Calculated properties

Crystal & Case & Functional & Remark & In 3d XPS binding energy shift vs. the mean over In atoms in the defect-free film [eV] \\
\hline
amorphous In-Ga-Zn oxide (In:Ga:Zn = 4:1:1) & In atom (neighbours O at 2.10, 2.13, 2.14 and 2.18 Å; H at 1.92 Å; nearest metal In at 3.16 Å; 1.92 Å from the defect) at an O vacancy holding one H (charge +1; as H on metal; the missing O was bonded to 3 In and 1 Zn; nearest metals In at 2.2 Å, In at 2.3 Å, Zn at 2.5 Å, In at 2.6 Å and Ga at 3.3 Å) & HSE06 ΔSCF on r2SCAN geometries & not checked against measurements; a learned potential made the glass; without the cell's charged background, about 0.2 eV higher per unit of positive charge & 0.36 \\
am-InGaZnO$_{4}$ & In atom (with a share of the trapped electrons; neighbours O at 2.10, 2.21, 2.34 and 2.41 Å; nearest metal In at 2.98 Å; 2.09 Å from the defect) at an O vacancy with one H 4.1 Å away (charge -1; as H on metal; the missing O was bonded to 2 Ga and 1 Zn; the metals nearest to the vacant site are In at 2.0 Å, In at 2.1 Å, In at 2.4 Å, Ga at 2.8 Å and Ga at 3.5 Å) & r2SCAN ΔSCF & not checked against measurements; a learned potential made the glass; it may ionize in a larger cell; metals trap two of the electrons, and in HSE06 such forms are almost never as stable as charge +1; without the cell's charged background, about 0.2 eV higher per unit of positive charge & -0.85 \\
amorphous In-Ga-O with In:Ga = 1:5 & In atom (neighbours O at 2.05, 2.11, 2.11, 2.11 and 2.25 Å; nearest metal Ga at 2.97 Å; 2.6 Å from the defect) at interstitial H (charge +1; as a hydroxyl; nearest metals Ga at 2.5 Å, In at 2.6 Å, Ga at 2.6 Å, In at 2.6 Å and Ga at 2.7 Å) & LAK ΔSCF on r2SCAN geometries & not checked against measurements; a learned potential made the glass; without the cell's charged background, about 0.2 eV higher per unit of positive charge & -0.17 \\
amorphous In-Ga-O with In:Ga = 2:1 & In atom (neighbours O at 2.06, 2.17, 2.18, 2.23, 2.25 and 2.30 Å; nearest metal In at 3.26 Å), non-defective cell, melt-quench realization 3 & LAK ΔSCF on r2SCAN geometries & not checked against measurements; a learned potential made the glass & -0.24 \\
amorphous In2O3 & In atom (neighbours O at 2.08, 2.10, 2.14 and 2.30 Å; H at 1.88 Å; nearest metal In at 3.29 Å; 1.88 Å from the defect) at an O vacancy holding two H (charge +2; as one H on metal and a hydroxyl; the missing O was bonded to 3 In; nearest metals In at 2.2 Å, In at 2.3 Å, In at 2.4 Å, In at 3.2 Å and In at 3.2 Å) & HSE06 ΔSCF on r2SCAN geometries & not checked against measurements; a learned potential made the glass; without the cell's charged background, about 0.2 eV higher per unit of positive charge & 0.41 \\
amorphous In-Zn oxide (In:Zn = 5:1) & In atom (with a share of the trapped electrons; neighbours O at 2.09, 2.19, 2.27 and 2.56 Å; nearest metal In at 3.20 Å; 1.71 Å from the defect) at an O vacancy with one H 3.4 Å away (charge -1; as H on metal; the missing O was bonded to 3 In and 1 Zn; the metals nearest to the vacant site are In at 1.7 Å, In at 2.0 Å, In at 2.4 Å, In at 2.5 Å and Zn at 3.7 Å) & LAK ΔSCF on r2SCAN geometries & not checked against measurements; a learned potential made the glass; the structure isn't a minimum in HSE06; it may ionize in a larger cell; metals trap two of the electrons, and in HSE06 such forms are almost never as stable as charge +1; without the cell's charged background, about 0.2 eV higher per unit of positive charge & -0.34 \\
amorphous In-Ga-O with In:Ga = 1:2 & In atom (neighbours O at 2.01, 2.05, 2.10, 2.20, 2.23 and 2.59 Å; nearest metal In at 3.07 Å), non-defective cell, melt-quench realization 3 & HSE06 ΔSCF on r2SCAN geometries & not checked against measurements; a learned potential made the glass & 0.06 \\
amorphous indium gallium zinc oxide with an atomic ratio of In:Ga:Zn = 5:1:6 & In atom (with a share of the trapped electrons; neighbours O at 2.10, 2.14 and 2.22 Å; nearest metal In at 2.98 Å; 3.08 Å from the defect) at interstitial H (charge -1; as a hydroxyl; nearest metals In at 2.6 Å, In at 2.6 Å, In at 2.6 Å, Ga at 2.7 Å and Zn at 2.9 Å) & LAK ΔSCF on r2SCAN geometries & not checked against measurements; a learned potential made the glass; it may ionize in a larger cell; metals trap two of the electrons, and in HSE06 such forms are almost never as stable as charge +1; includes a lasting rearrangement of the glass; without the cell's charged background, about 0.2 eV higher per unit of positive charge & -0.68 \\
amorphous indium gallium zinc oxide with an atomic ratio of In:Ga:Zn = 1:2:1 & In atom (with a share of the trapped electrons; neighbours O at 2.13, 2.19, 2.23, 2.30 and 2.47 Å; nearest metal Zn at 2.66 Å; 2.08 Å from the defect) at an O vacancy (charge 0; the missing O was bonded to 2 In, 1 Ga and 1 Zn; nearest metals Zn at 1.7 Å, In at 2.1 Å, In at 2.1 Å, Ga at 2.5 Å and In at 3.3 Å) & r2SCAN ΔSCF & not checked against measurements; a learned potential made the glass & -0.75 \\
amorphous In-Zn oxide (In:Zn = 1:3) & In atom (neighbours O at 2.11, 2.12, 2.13, 2.17 and 2.23 Å; nearest metal In at 3.15 Å; 3.25 Å from the defect) at interstitial H (charge +1; as a hydroxyl; nearest metals Zn at 2.3 Å, Zn at 2.4 Å, In at 2.7 Å, Zn at 2.9 Å and Zn at 3.2 Å) & LAK ΔSCF on r2SCAN geometries & not checked against measurements; a learned potential made the glass; includes a lasting rearrangement of the glass; without the cell's charged background, about 0.2 eV higher per unit of positive charge & 0.03 \\